formula  space group  method  calculated band gap [eV]  measured
hafnium titanate  P2_1, #4  HSE06  4.02  HfTiO4 (orthorhombic, Pbcn): optical gap 3.42 eV (film, as deposited, indirect allowed transition, XPS Hf:Ti 0.48:0.52, optical absorption)